Simulation summary

## Mo$_{6}$RuCu (Pm$\bar{3}$)
r2SCAN results
remark: doubtful: it includes the strain energy of another functional's geometry
E$_{f}$: 0.12 eV per atom

## Cs$_{5}$RbAu$_{2}$Br$_{4}$ (C2)
PBEsol results
G$_{H}$: 5.45 GPa
Young's modulus (Voigt–Reuss–Hill average): 14.15 GPa
largest normal-mode wavenumber at the simulation cell's Brillouin-zone center: 81.80 cm^-1
ΔH$_{mix}$ relative to Rb$_{3}$AuBr$_{2}$ (Immm) and Cs$_{3}$AuBr$_{2}$ (Immm): 1.391 meV/atom
Poisson's ratio (Hill): 0.298
polycrystalline P-wave velocity: 2.054 km/s

## Na$_{2}$SCl$_{4}$IBr (I4)
PET-MAD-S 1.6 (machine-learned potential) results
frequency of the lowest Γ-point optical mode (negative values denote imaginary frequencies): 25.40 cm^-1

## Cs$_{4}$Li$_{4}$PoTe$_{3}$ (I4mm)
r²SCAN+rVV10 results
remark: doubtful
electron effective mass: 0.71 m₀